| crystal | symmetry | system | functional | remark | result |
|---|---|---|---|---|---|
| CsGeP | No. 156 | - | PBEsol | doubtful | static dielectric constant 15.4 |
| AsCdGeIn2Sb3 | No. 8 | - | PET-OMat-S+D3(BJ) (machine-learned potential) | - | isotropic shear modulus μ (Hill approximation) 19.78 GPa; polycrystalline Young's modulus (Hill) 51.82 GPa; Γ-point frequency of the computational cell's topmost phonon branch 235.2 cm^-1; ΔH_mix relative to CdIn2GeAs4 (I-42m) and CdIn2GeSb4 (I-42m) 5.866 meV atom⁻¹; Poisson's ratio (Hill) 0.310; isotropic aggregate VP 3.575 km s⁻¹ |
| GeSn | No. 51 | 6 GPa | SOGGA | - | mean atomic volume 25.8 Å3/atom |
| 9R-BaO3Ru | - | uniaxial strain ε = +1.6% along [0001] | LDA | - | density of electronic states g(E) within roughly 0.4 eV on either side of the Fermi level 0.572 states/eV per atom; strain energy per atom 2.171 meV atom⁻¹; uniaxial stress (+ tensile, − compressive) 3.579 GPa |
| Ga2InNb3Ru6 | No. 71 | - | r²SCAN | - | mass per unit volume 10.48 g/cm³; mean nearest-neighbour (NN) spacing 2.655 Å; a 4.396 Å; lattice parameter b 6.227 Å; c-axis lattice parameter 13.19 Å; mean Ga–neighbor distance (8 nearest neighbors) 2.674 Å |
| CdHgMg2Te4 | No. 6 | - | PBEsol | - | a 7.830 Å; lattice parameter b 4.594 Å; c-axis lattice parameter 7.879 Å; mass per unit volume 5.413 g/cm³; mean nearest-neighbour (NN) spacing 2.802 Å; cell angle beta (conventional cell) 109.3 deg |
| Ag7Sn | No. 225 | - | LDA | - | density of electronic states g(E) within roughly 0.2 eV on either side of the Fermi level 0.244 states/eV per atom |
| CdBe4S4Se | R3m | - | vdW-DF3-opt2 | doubtful: it includes the strain energy of another functional's geometry | formation energy from the elements -0.96 eV atom⁻¹ |
| Pb2STe4Zn3 | No. 160 | - | r²SCAN | without LO-TO splitting | ω_max(Γ) 245 cm^-1 |
| HfI6Rb2 | No. 148 | - | HSE06+D3 | - | mean atomic volume 44.2 Å3/atom |
| GaB2N2P | I-4m2 | - | PET-OMat-S (machine-learned potential) | - | isotropic shear modulus μ (Hill approximation) 151.5 GPa; polycrystalline Young's modulus (Hill) 360.0 GPa; c11 404.0 GPa; c12 36.45 GPa; c13 116.0 GPa; c33 390.2 GPa |
| pyrochlore Sc2Si2O7 | Fd-3m | -3% biaxial strain in the (111) plane, other dimensions held | r²SCAN | - | mean nearest-neighbour (NN) spacing 1.801 Å; shortest center-to-vertex distance in the O coordination polyhedron 1.729 Å; longest O–X distance (X = first-shell neighbor) 1.982 Å |